{"formula": "CaY2Ag6", "sg": "P6/mmm", "xc": "HSE06", "DOS near EF (about ±0.2 eV) [states/eV per atom]": 0.519}
{"formula": "Ti3AgS6", "sg": "R-3", "case": "(11-20) surface, 11.7 Å film", "xc": "r2SCAN", "DOS near EF (about ±0.2 eV) [states/eV per atom]": 0.400}
{"formula": "Ca2Pd2Cu", "case": "film with its surfaces parallel to the (100) planes, about 7 Å thick (on the ordered crystal's own axes), with Sr for the outermost Ca", "xc": "PBEsol", "DOS near EF (about ±0.2 eV) [states/eV per atom]": 0.409}
{"formula": "RhPtCu4", "sg": "P4/mmm", "case": "(110)-oriented surface, 3.8 Å film", "xc": "PBEsol", "DOS near EF (about ±0.2 eV) [states/eV per atom]": 1.239}
{"formula": "Sc3PdNi2", "sg": "P4/mmm", "xc": "SCAN+rVV10", "DOS near EF (about ±0.2 eV) [states/eV per atom]": 0.579}
{"formula": "Y3Ru2Zn", "sg": "P4/mmm", "xc": "optB86b-vdW", "DOS near EF (about ±0.2 eV) [states/eV per atom]": 0.646}
{"formula": "Ta4Cr", "sg": "I4/m", "case": "(100)-oriented surface, 3.6 Å film", "xc": "r2SCAN", "DOS near EF (about ±0.2 eV) [states/eV per atom]": 1.000, "spin polarization P close to the Fermi level [%]": -12.36, "largest local spin magnetic moment μ_spin [μ_B]": 3.893}
{"formula": "Rh4Al", "sg": "I4/m", "case": "(110)-oriented surface, 4.2 Å film", "xc": "PBEsol", "DOS near EF (about ±0.2 eV) [states/eV per atom]": 1.548}